Calculated properties

Within r2SCAN+rVV10, monoclinic BaPtAs2 [#10] is found to have an interband ε2 (3 eV) of 9.3 and an interband ε2 (5 eV) of 9.6.

Within r2SCAN, tetragonal Ca2NbPt4Ge3 [#115] is found to have an interband ε2 (3 eV) of 9.7 and an interband ε2 (5 eV) of 9.3.